- Ga3ScAl2N6 [P31m]: PET-OMat-S (machine-learned potential) volume 12 Å³/atom
- TaNbSSe3 [P3m1]: DFT-PBE (remark: doubtful) density of states within about 0.4 eV of the Fermi level 0.673 states/eV per atom